First-principles data

r2SCAN+rVV10 shifted to the HSE06 gap run on C6H12N4OS (space group No. 2) finished: refractive index at 589 nm (at 34° from b) = 1.57, refractive index at 589 nm (at 51° from a) = 1.80, refractive index at 589 nm (at 33° from c) = 2.37
r2SCAN+rVV10 run on C9H10N4O3 (space group No. 2) finished: electron density of states mass = 5.5 m_e, effective density of conduction states at 300 K = 3.3e+20 per cm³, distance to the next conduction band = 0.07 eV, hole mass = 7.6 m_e, hole density of states mass = 7.5 m_e, effective density of valence states at 300 K = 5.2e+20 per cm³
r²SCAN run on HfZrCSe (space group No. 164) finished: width of hyperbolic range = 0.00 eV, mean interband ε2 from 800 to 2500 nm = 30
r²SCAN run on Ca2PdPt3Si4 (space group P-4m2) finished: quadrupole coupling size (Pd) = 92.6 MHz, highest NQR line (Pd) = 27.8 MHz
r2SCAN+U run on Li3Ni(PO4)2 (space group No. 12) finished: volume = 9.5 Å³/atom
r2SCAN+rVV10 run on In4SnS7 (space group No. 31) finished: energy above hull = 107 meV/atom, cohesive energy = 3.59 eV/atom, density = 4.05 g/cm³, formation energy with spin-orbit coupling = -0.622 eV/atom
r²SCAN run on Ti2MoPt (space group No. 123) finished: mean Bader basin volume (Ti) = 9.7 Å³, mean Bader basin volume (Mo) = 19.3 Å³, mean Bader basin volume (Pt) = 23.0 Å³
r²SCAN run on AgTaO2F2 (space group No. 11) finished: electrons per atom (filled shells, Ag 4d) = 9.9, band centre from the valence band top (filled shells, Ag 4d) = -1.26 eV, electrons per atom (filled shells, Ta 5d) = 2.3, band centre from the valence band top (filled shells, Ta 5d) = -4.84 eV, electrons per atom (filled shells, O 2p) = 4.9, band centre from the valence band top (filled shells, O 2p) = -3.35 eV
r2SCAN shifted to the HSE06 gap + SOC run on Na6U2Mo4O21 (space group No. 2) finished: refractive index at 589 nm (at 40° from b) = 1.95, refractive index at 589 nm (at 30° from a) = 1.97, refractive index at 589 nm (at 45° from c) = 2.02
r²SCAN run on Ba5Au2Zn (space group No. 140) finished: electrons outside the atoms per formula unit = 0.02
r2SCAN+rVV10 run on C12H8Br2O (space group No. 37) finished: bulk over shear modulus = 2.35, longitudinal sound speed = 2.83 km/s, transverse sound speed = 1.48 km/s, mean sound speed = 1.65 km/s, Debye temperature = 216 K, minimum lattice thermal conductivity = 0.62 W/(m K)
r²SCAN run on BaYb2Si3O10 (space group P21/m) finished: electrons per atom (filled shells, Si 3p) = 0.9, band centre from the valence band top (filled shells, Si 3p) = -4.41 eV, electrons per atom (filled shells, O 2p) = 5.1, band centre from the valence band top (filled shells, O 2p) = -2.70 eV